LuCu4In (F-43m) by BEEF-vdW (remark: without LO-TO splitting) -> highest phonon wavenumber at q = 0 (without LO–TO splitting) 260 cm⁻¹